DFT results

Q: What does DFT (LDA) give for anatase-type TiO2 containing 1 interstitial Li and 1 Ti-site In for every 16 formula units (lowest-energy ordering located, σ = 0, SG Pmm2, ideal anatase setting with a ≤ b, monodomain, 0 K, fixed strain) (remark: the same calculation in r2SCAN+rVV10 missed its lab check; functionals disagree over twofold along one direction; functionals give different space groups; the cell is polar, so this may be a frozen ferroelectric's response)?
A: The directionally averaged static relative permittivity ε_r is 123, the static dielectric constant ε_0 in the a direction is 246, the static relative permittivity along the b axis is 96.7 and the c-axis static dielectric constant is 25.6.

Q: What does DFT-r2SCAN give for strontium-doped tetragonal Hf0.5Zr0.5O2 (P42/nmc), 3.12% of cation sites, with O vacancies on 1.56% (compensating) plus 1.56% (uncompensated) of O sites (σ = 0, single SQS configuration, Zr16Hf15SrO62) (remark: the same calculation in r2SCAN+rVV10 missed its lab check; the tetragonal cell is distorted, and is tetragonal only on average; linear only in small fields)?
A: The ⟨ε^S⟩, static relative permittivity is 34.5, the smallest principal value of ε_r^S (static) is 23.9, the ε_2^S (static, ε_1^S ≤ ε_2^S ≤ ε_3^S, principal values) is 34.1 and the ε_max^S (static, largest principal value) is 45.6.

Q: What does DFT (LDA) give for monoclinic (P21/c) ZrO2 with Ho on 6.25% of the cation sites and compensating vacancies on 1.56% of the O sites (stress-free, one quasi-random Zr30Ho2O63 cell)?
A: The ⟨ε^S⟩, static relative permittivity is 19.0, the smallest principal value of ε_r^S (static) is 16.0, the ε_2^S (static, ε_1^S ≤ ε_2^S ≤ ε_3^S, principal values) is 19.6 and the ε_max^S (static, largest principal value) is 21.4.

Task: estimate the DFT-PBEsol result for (La, P)-codoped t-Hf0.5Zr0.5O2 (P42/nmc) with dopants on 9.38% and 9.38% of cation sites, respectively (σ = 0, single SQS configuration, Hf13Zr13La3P3O64) (remark: the same calculation in r2SCAN+rVV10 missed its lab check; the tetragonal cell is distorted, and is tetragonal only on average).
Answer: ⟨ε^S⟩, static relative permittivity 36.4, smallest principal value of ε_r^S (static) 29.4, ε_2^S (static, ε_1^S ≤ ε_2^S ≤ ε_3^S, principal values) 33.3 and ε_max^S (static, largest principal value) 46.6

Task: estimate the DFT-PBEsol result for P21/c HfO2 with 3.12% of the cations replaced by Ba and 3.12% by Mo (σ = 0, single SQS configuration, Hf30BaMoO64).
Answer: ⟨ε^S⟩, static relative permittivity 20.0, smallest principal value of ε_r^S (static) 16.2, ε_2^S (static, ε_1^S ≤ ε_2^S ≤ ε_3^S, principal values) 20.9 and ε_max^S (static, largest principal value) 22.8

Task: estimate the DFT (LDA) result for polar orthorhombic ZrO2 (space group 29) with cation-site Y at 12.5% and compensating O vacancies on 3.12% of the O sublattice ((001) epitaxial film, 0% biaxial strain, alloy modeled by one Zr28Y4O62 SQS) (remark: not checked against measurements; a more distorted form of the stress-free polar phase is lower).
Answer: ⟨ε^S⟩, static relative permittivity 28.2, out-of-plane static relative permittivity of the film, strain-clamped 38.3, mean optical dielectric constant 5.27, static dielectric tensor component ε_11 at fixed strain, with 1 along the long axis a 20.6, static relative permittivity ε_r along the b axis at constant strain 25.7 and static dielectric constant along the polar c axis at fixed strain 38.3

Q: What does DFT-PBEsol give for the 8-formula-unit BaZrO3 perovskite supercell with 6 Hf substituted for Zr (one quasi-random cell, stress-free, space group Pmma, pseudocubic axes a ≤ b ≤ c, single domain at 0 K and fixed strain) (remark: the same calculation in r2SCAN+rVV10 missed its lab check; its symmetry isn't settled)?
A: The directionally averaged static relative permittivity ε_r is 45.6, the static dielectric constant ε_0 in the a direction is 46.1, the static relative permittivity along the b axis is 46.1 and the c-axis static dielectric constant is 44.6.

Task: estimate the DFT-PBEsol result for rutile TiO2 with 1 Ti replaced by In and 1 by Ta in a supercell of 16 formula units (lowest-energy config. found, zero-stress cell, s.g. Cm, ideal-rutile axes a ≤ b, monodomain, const. strain, 0 K) (remark: the same calculation in r2SCAN+rVV10 missed its lab check; the rutile cell can't hold a distortion that may lower it; functionals disagree on how polar it is; the cell is polar, so this may be a frozen ferroelectric's response; undoped rutile TiO2 comes out much too soft).
Answer: directionally averaged static relative permittivity ε_r 267, static dielectric constant ε_0 in the a direction 285, static relative permittivity along the b axis 285 and c-axis static dielectric constant 232

Q: What does DFT-HSE06 give for yttrium and silicon co-doped monoclinic ZrO2 (P21/c) on 12.5% and 6.25% of cation sites respectively, with 3.12% of O sites vacant for charge compensation (σ = 0, single SQS configuration, Zr26Y4Si2O62) (remark: the monoclinic phase is strongly distorted)?
A: The ⟨ε^S⟩, static relative permittivity is 18.0, the smallest principal value of ε_r^S (static) is 16.0, the ε_2^S (static, ε_1^S ≤ ε_2^S ≤ ε_3^S, principal values) is 17.9 and the ε_max^S (static, largest principal value) is 20.2.

Task: estimate the DFT-r2SCAN result for aluminum and chlorine co-doped monoclinic ZrO2 (P21/c) with cation-site and anion-site dopant fractions of 3.12% and 1.56% respectively (σ = 0, single SQS configuration, Zr31AlO63Cl).
Answer: ⟨ε^S⟩, static relative permittivity 19.9, smallest principal value of ε_r^S (static) 16.7, ε_2^S (static, ε_1^S ≤ ε_2^S ≤ ε_3^S, principal values) 20.7 and ε_max^S (static, largest principal value) 22.3

Q: What does DFT (LDA) give for (Si, Sn)-codoped t-HfO2 (P42/nmc) with dopants on 6.25% and 6.25% of cation sites, respectively (σ = 0, single SQS configuration, Hf28Si2Sn2O64) (remark: the same calculation in r2SCAN+rVV10 missed its lab check; the tetragonal cell is distorted, and is tetragonal only on average; functionals disagree widely)?
A: The ⟨ε^S⟩, static relative permittivity is 34.2, the smallest principal value of ε_r^S (static) is 17.3, the ε_2^S (static, ε_1^S ≤ ε_2^S ≤ ε_3^S, principal values) is 40.0 and the ε_max^S (static, largest principal value) is 45.2.

Q: What does DFT-PBEsol give for perovskite BaZrO3 with 1 Al for Zr and 1 Ta for Zr in 8 formula units (lowest arrangement found, stress-free, space group Pm-3m, pseudocubic axes a ≤ b ≤ c, single domain at 0 K and fixed strain) (remark: the same calculation in r2SCAN+rVV10 missed its lab check; its symmetry isn't settled)?
A: The directionally averaged static relative permittivity ε_r is 64.1, the static dielectric constant ε_0 in the a direction is 64.1, the static relative permittivity along the b axis is 64.1 and the c-axis static dielectric constant is 64.1.

Q: What does DFT-PBEsol give for cation-codoped polar orthorhombic HfO2 containing Ca (6.25% of cation sites) and Ta (12.5% of cation sites) (σ = 0, single SQS configuration, Hf26Ta4Ca2O64)?
A: The ⟨ε^S⟩, static relative permittivity is 25.2, the static dielectric tensor component ε_11 at fixed strain, with 1 along the long axis a is 21.4, the static relative permittivity ε_r along the b axis at constant strain is 29.9 and the static dielectric constant along the polar c axis at fixed strain is 24.5.

Q: What does DFT-r2SCAN give for (La, V)-codoped t-ZrO2 (P42/nmc) with dopants on 9.38% and 9.38% of cation sites, respectively (σ = 0, single SQS configuration, Zr26La3V3O64) (remark: the same calculation in r2SCAN+rVV10 missed its lab check; the tetragonal cell is distorted, and is tetragonal only on average)?
A: The ⟨ε^S⟩, static relative permittivity is 36.0, the smallest principal value of ε_r^S (static) is 25.6, the ε_2^S (static, ε_1^S ≤ ε_2^S ≤ ε_3^S, principal values) is 37.3 and the ε_max^S (static, largest principal value) is 45.3.

Task: estimate the DFT (LDA) result for P21/c HfO2 with 6.25% of the cations replaced by Y and 6.25% by P (σ = 0, single SQS configuration, Hf28Y2P2O64).
Answer: ⟨ε^S⟩, static relative permittivity 16.8, smallest principal value of ε_r^S (static) 14.3, ε_2^S (static, ε_1^S ≤ ε_2^S ≤ ε_3^S, principal values) 16.6 and ε_max^S (static, largest principal value) 19.6

Task: estimate the DFT-PBEsol result for perovskite SrZrO3 with 2 Gd for Sr and 1 Sr vacancy in 8 formula units (lowest arrangement found, stress-free, space group Pm, pseudocubic axes a ≤ b ≤ c, single domain at 0 K and fixed strain) (remark: the same calculation in r2SCAN+rVV10 missed its lab check; the cell is polar, so this may be a frozen ferroelectric's response).
Answer: directionally averaged static relative permittivity ε_r 30.1, static dielectric constant ε_0 in the a direction 32.5, static relative permittivity along the b axis 29.6 and c-axis static dielectric constant 28.2

Task: estimate the DFT-r2SCAN result for tetragonal (P42/nmc) ZrO2:Tb with Tb at a cation-site fraction of 18.8% and compensating V_O at an O-site fraction of 4.69% (σ = 0, single SQS configuration, Zr26Tb6O61) (remark: the same calculation in r2SCAN+rVV10 missed its lab check; the tetragonal cell is distorted, and is tetragonal only on average; nearer to cubic than to tetragonal).
Answer: ⟨ε^S⟩, static relative permittivity 34.5, smallest principal value of ε_r^S (static) 30.6, ε_2^S (static, ε_1^S ≤ ε_2^S ≤ ε_3^S, principal values) 35.8 and ε_max^S (static, largest principal value) 37.0

Task: estimate the r²SCAN+rVV10 with PBEsol's Born charges and ε∞ result for a perovskite cell of 8 SrZrO3 units with co-substitution of 1 Zr by Zn and 2 Sr by La (lowest-energy configuration found, zero stress, space group P1, pseudocubic axes a ≤ b ≤ c, single-domain response at 0 K and constant strain) (remark: this method missed its lab check; the cell is polar, so this may be a frozen ferroelectric's response).
Answer: directionally averaged static relative permittivity ε_r 32.3, static dielectric constant ε_0 in the a direction 32.8, static relative permittivity along the b axis 31.9 and c-axis static dielectric constant 32.2

Q: What does DFT-r2SCAN give for tetragonal (P42/nmc) ZrO2:Eu with Eu at a cation-site fraction of 6.25% and compensating V_O at an O-site fraction of 1.56% (σ = 0, single SQS configuration, Zr30Eu2O63) (remark: the same calculation in r2SCAN+rVV10 missed its lab check)?
A: The ⟨ε^S⟩, static relative permittivity is 48.1, the smallest principal value of ε_r^S (static) is 21.1, the ε_2^S (static, ε_1^S ≤ ε_2^S ≤ ε_3^S, principal values) is 60.3 and the ε_max^S (static, largest principal value) is 62.9.

Task: estimate the DFT (LDA) result for polar orthorhombic (Pca21) Hf0.5Zr0.5O2 with Ba on 6.25% of the cation sites and compensating vacancies on 3.12% of the O sites ((001) film at 0% biaxial strain, one quasi-random Hf15Zr15Ba2O62 cell) (remark: not checked against measurements).
Answer: ⟨ε^S⟩, static relative permittivity 23.3, out-of-plane static relative permittivity of the film, strain-clamped 25.3, mean optical dielectric constant 5.27, static dielectric tensor component ε_11 at fixed strain, with 1 along the long axis a 21.1, static relative permittivity ε_r along the b axis at constant strain 23.6 and static dielectric constant along the polar c axis at fixed strain 25.3

Task: estimate the DFT-r2SCAN result for (Mg, Mo)-codoped t-HfO2 (P42/nmc) with dopants on 3.12% and 3.12% of cation sites, respectively (σ = 0, single SQS configuration, Hf30MgMoO64) (remark: the same calculation in r2SCAN+rVV10 missed its lab check; the tetragonal cell is distorted, and is tetragonal only on average; the cell is held, and may deform if free).
Answer: ⟨ε^S⟩, static relative permittivity 49.5, smallest principal value of ε_r^S (static) 18.9, ε_2^S (static, ε_1^S ≤ ε_2^S ≤ ε_3^S, principal values) 61.9 and ε_max^S (static, largest principal value) 67.8

Q: What does DFT (LDA) give for P21/c Hf0.5Zr0.5O2 with 6.25% of the cations replaced by Mg and 6.25% by W (σ = 0, single SQS configuration, Hf14Zr14Mg2W2O64)?
A: The ⟨ε^S⟩, static relative permittivity is 19.4, the smallest principal value of ε_r^S (static) is 15.8, the ε_2^S (static, ε_1^S ≤ ε_2^S ≤ ε_3^S, principal values) is 20.3 and the ε_max^S (static, largest principal value) is 22.0.

Q: What does r²SCAN+rVV10 with PBEsol's Born charges and ε∞ give for (Sc, Nb) co-doped SrZrO3 perovskite (1 Sc and 1 Nb on Zr sites per 8 f.u.) (minimum-energy arrangement found, unstressed, SG P-1, axes of the pseudocubic cell labeled a ≤ b ≤ c, single domain, T = 0 K, fixed strain) (remark: this method missed its lab check)?
A: The directionally averaged static relative permittivity ε_r is 40.0, the static dielectric constant ε_0 in the a direction is 36.4, the static relative permittivity along the b axis is 42.2 and the c-axis static dielectric constant is 41.3.

Task: estimate the r²SCAN+rVV10 result for HfO2 in the polar orthorhombic (Pca2₁) phase with anion-site C (1.56%) and compensating vacancies on 1.56% of the O sites (Hf32CO62 supercell, cell shape and volume relaxed to zero stress).
Answer: ⟨ε^S⟩, static relative permittivity 22.2, static dielectric tensor component ε_11 at fixed strain, with 1 along the long axis a 18.8, static relative permittivity ε_r along the b axis at constant strain 24.2 and static dielectric constant along the polar c axis at fixed strain 23.7